compound, space group, theory, remark, formation energy [eV/atom]
RhAl5Ir3, Imm2, MACE-MPA-0 (machine-learned potential), -, -0.75
ZrTa3Pt2Ge4, P-1, PET-OMAD-S (machine-learned potential), -, -0.48
Zr₄ZnCdS, P1̄, SOGGA, doubtful: it includes the strain energy of another functional's geometry, -0.58
TaTi5Pt2, P-4m2, DFT-PBEsol, -, -0.66
SrZnF₄, Cmcm, PET-MAD-S 1.6 (machine-learned potential), -, -3.39
Pb2ZnSnS4, R-3m, DFT-r2SCAN, -, -0.56
Sc4AuCu2Ga, R-3m, DFT-r2SCAN, -, -0.55
Rh₂CoGe, I4/mmm, DFT-PBEsol, -, -0.26